Simulation summary

Within rVV10, Cu(Ni) in NiGe (nickel germanide) (P4/nmm, tetragonal) (on 1 of 16 sublattice sites) is found to have a DOS near EF (about ±0.4 eV) of 0.384 states/eV per atom.

Y6Si2PTe3 (C2/m, monoclinic) was studied in SG4, where its DOS near EF (about ±0.4 eV) equals 0.256 states/eV per atom.

an Al8Si(101) slab (I4/mmm, tetragonal) (7.2 Å thin film) was studied in PBEsol (remark: doubtful), where its DOS near EF (about ±0.2 eV) equals 0.477 states/eV per atom.

Neutral V(La) in BiPd2La2 (P4/mbm, tetragonal) (supercell size: 30 atoms, reference: pure elements) was studied in r2SCAN, where its E_form equals 3.4 eV.

Within r²SCAN+SOC, Mn substituting for Mg in MgMoN2 (P63/mmc) (25% Mn) is found to have a M_tot per cell of 4.999 μ_B, a highest spin moment of any atom of 4.324 μ_B and a maximum absolute m_orb over all atomic sites of 0.002 μ_B.

W(Ta) (8-fold site) in Al3Ta4 (P6/mmm, hexagonal) (on 1 of 16 sublattice sites) was studied in optB86b-vdW (remark: doubtful: it includes the strain energy of another functional's geometry), where its substitution energy E_sub equals 0.4 eV.

The (010) surface of Cs2TlAs (Amm2) (5.6 Å film) was studied in r2SCAN, where its electron affinity equals 0.8 eV.

Within r²SCAN+D3(BJ)-ATM, neutral V(Mg) in Al4MgO7 (C2/c, monoclinic) (supercell size: 48 atoms, reference: pure elements) (remark: doubtful: it includes the strain energy of another functional's geometry) is found to have an E_form of 10.6 eV.

Within HSE06, SnLaMg (Fmmm, orthorhombic) is found to have a calculated band gap of 0.0 eV.

Within WC, PbCdSn2Se4 (P-1) is found to have a calculated maximum bandgap in the neighbourhood of the Fermi energy of 0.313 eV and a calculated HOMO-LUMO gap of 0.313 eV.

As measured, AlN (F-43m) has a band gap of 5.34 eV (zinc blende, indirect). Within HSE06, AlN (F-43m) is found to have a calculated maximum bandgap in the neighbourhood of the Fermi energy of 4.575 eV and a calculated HOMO-LUMO gap of 4.575 eV.

P(S) (next to 1 Ag, 3 Ba and 2 Bi) in BiAg5Ba2S6 (C2/m, monoclinic) (on 1 of 18 sublattice sites) was studied in PET-MAD-S 1.6 (machine-learned potential), where its substitution energy E_sub equals 1.7 eV.

A (10-10) film of HfRhAs (about 11 Å thick (on the ordered crystal's own axes), with Zr for the outermost Hf) was studied in r2SCAN, where its calculated band gap equals 0.0 eV.

a Nb4TiGe3(101) slab (I4/mcm, tetragonal) (4.5 Å thin film) was studied in PBEsol, where its calculated band gap equals 0.0 eV.

MoMnGaC (P-3m1) was studied in PBEsol, where its formation energy per atom equals -0.2 eV atom⁻¹.

CoTeI (Pmmn) was studied in r²SCAN+rVV10, where its cell volume per atom equals 26 Å^3/atom.

a Rh2AsSb(001) slab (P21/c, monoclinic) (14.4 Å thin film) was studied in PET-OMat-S (machine-learned potential), where its surface energy equals 1.2 J m⁻².

A nanosheet of Pt4S3Se5 (Cm, monoclinic) (2 layers thick) was studied in HSE06+D3, where its calculated lowest direct band-gap energy E_dir equals 1.570 eV.

Neutral H(i) in Bi2CaO6 (P42/mnm, tetragonal) (supercell size: 36 atoms, reference: pure elements) was studied in MACE-MPA-0 (machine-learned potential), where its E_form equals -2.2 eV.

Within HISS, a Ca2PN3(001) slab (Cmce, orthorhombic) (5.6 Å thin film) is found to have a valence band maximum below the vacuum level of 5.0 eV.

Within PBEsol, V8TiZr3N4 (I4mm, tetragonal) is found to have a DOS near EF (about ±0.4 eV) of 0.829 states/eV per atom and an E_mix (ref. TiV2N and ZrV2N, both P4/nmm) of 21.76 meV atom⁻¹.

MgLa2HfO6 (R-3) was studied in PBEsol, where its directionally averaged hole effective mass (harmonic mean) equals 1.051 mₑ.

Within PBEsol, neutral V(B) (site 3 of 5) in AlB5P4As2 (P3m1, trigonal) (supercell size: 36 atoms) is found to have a DOS near EF (about ±0.4 eV) of 0.184 states/eV per atom.

Within HSE06, an Al2Zr3O(001) slab (P4132, cubic) (5.5 Å thin film) (remark: doubtful: the gap is so narrow that the bands may be crossed or inverted) is found to have a calculated band gap of 0.1 eV.

Neutral V(Hf) in Fe4HfMg (F-43m, cubic) (supercell size: 24 atoms, reference: pure elements) was studied in TM (remark: doubtful: it includes the strain energy of another functional's geometry), where its E_form equals 4.7 eV.

A nanosheet of VSe2 (vanadium diselenide) (P-6m2, hexagonal) (3 layers thick) was studied in SCAN+rVV10 (remark: doubtful), where its electron affinity equals 5.4 eV.

Neutral V(Au) in AuHf3N (Pm-3m, cubic) (supercell size: 40 atoms) was studied in r2SCAN, where its DOS near EF (about ±0.4 eV) equals 0.508 states/eV per atom.

Within v2-sregTM, a neutral Ag-on-Cu antisite in Ni3AgCu2Sn2 (P-4m2) (32-atom cell) is found to have a DOS near EF (about ±0.4 eV) of 0.509 states/eV per atom.

Within PBEsol, the (001) surface of Tl6SePo2 (C2/m) (8.2 Å film) is found to have an electron affinity of 4.1 eV.

Pt2ScLa (P4/mmm, tetragonal) was studied in r2SCAN, where its length of lattice vector a equals 3.435 Å, its c-axis lattice parameter equals 7.079 Å, its volumetric mass density equals 11.41 g/cc, its average nearest-neighbour interatomic distance equals 2.929 Å and its average distance between La and its 14 nearest neighbours equals 3.306 Å.

In3AlN4 (Amm2, orthorhombic) was studied in HSE06, where its E_mix (ref. AlN and InN, both P42/mnm) equals 64.20 meV atom⁻¹.

Within r²SCAN+rVV10, a nanosheet of Hf2S3Se is found to have a valence band maximum below the vacuum level of 6.4 eV.